Calculated properties

- S3Se3TiZr2, tantalum at the zirconium position (next to 3 S and 3 Se) in a sheet, substituted fraction x = 1/6: r2SCAN+rVV10 theoretical widest gap near the Fermi level 0.393 eV, theoretical gap between filled and empty levels 0.000 eV
- Cd5ZnS3Se3 [Cm]: MN12-SX theoretical widest gap near the Fermi level 1.735 eV, theoretical gap between filled and empty levels 1.735 eV
- ordered Cd0.5Hg0.25Zn0.25Te [R3m]: HSE06 theoretical widest gap near the Fermi level 1.035 eV, theoretical gap between filled and empty levels 1.035 eV
- CaIrO6Sr3 [R-3c], fluorine at the oxygen position, substituted fraction x = 1/24: vdW-DF-cx (remark: doubtful: the cells may differ in a second way, such as a distortion that only some of them made, so their differences needn't come from the stated change) theoretical widest gap near the Fermi level 1.803 eV, theoretical gap between filled and empty levels 0.000 eV
- AlNbO4 [P2/c], neutral oxygen vacancy (next to 2 Al and 1 Nb), 48-site supercell: HSE06 theoretical widest gap near the Fermi level 2.655 eV, theoretical gap between filled and empty levels 1.968 eV
- ordered Mg0.5Zn0.5S [Pna21]: HSE06 theoretical widest gap near the Fermi level 3.976 eV, theoretical gap between filled and empty levels 3.976 eV
- BGaNP [Pmc21], aluminum at the boron position, substituted fraction x = 1/8: r²SCAN theoretical widest gap near the Fermi level 0.897 eV, theoretical gap between filled and empty levels 0.897 eV
- cubic perovskite O3SiSr, platinum at the silicon position, substituted fraction x = 1/8: HISS theoretical widest gap near the Fermi level 4.793 eV, theoretical gap between filled and empty levels 4.793 eV
- alpha-O3W [P4/ncc], cobalt at the tungsten position, substituted fraction x = 1/8: PBE0 theoretical widest gap near the Fermi level 2.323 eV, theoretical gap between filled and empty levels 2.323 eV, net spin moment of the cell 3 μB, largest spin moment on one atom 0.895 μB [experiment: undoped O3W (monoclinic I (γ-O3W), P21/c): band gap 2.71 eV (powder, quasi-cubic crystals, mixed {002}, {200}, {020} facets)]
- Ag2Cr3S8Ta [P2/m], neutral sulfur vacancy (next to 2 Ag and 3 Cr), 28-site supercell: HSE06 (remark: not the ground state) theoretical widest gap near the Fermi level 1.059 eV, theoretical gap between filled and empty levels 1.059 eV, net spin moment of the cell 18 μB, largest spin moment on one atom 3.110 μB
- wolframite-type ScTaO4 [P2/c], Ag substituting for Sc, 12.5% Ag: PBE0 theoretical widest gap near the Fermi level 3.326 eV, theoretical gap between filled and empty levels 2.836 eV, net spin moment of the cell 2 μB, largest spin moment on one atom 0.890 μB
- ordered PbS0.2Te0.8 [C2/m], sodium at the lead position (next to 6 Te), substituted fraction x = 1/15: HSE06 theoretical widest gap near the Fermi level 1.183 eV, theoretical gap between filled and empty levels 0.000 eV
- Bi4Sb2S2Te7, Cd substituting for Bi (site 2 of 4) in a sheet, 25% Cd: PBEsol theoretical widest gap near the Fermi level 0.798 eV, theoretical gap between filled and empty levels 0.000 eV
- AgSnInSe3 [Cmcm], Ge substituting for Sn, 1 in 6: PBEsol theoretical widest gap near the Fermi level 0.383 eV, theoretical gap between filled and empty levels 0.383 eV
- Cl6LiSbTl2 [C2/m]: HSE06 theoretical widest gap near the Fermi level 3.796 eV, theoretical gap between filled and empty levels 3.796 eV
- ordered In0.75Ga0.25Se0.75S0.25 [R3m]: rMS-RPBEl theoretical widest gap near the Fermi level 0.795 eV, theoretical gap between filled and empty levels 0.795 eV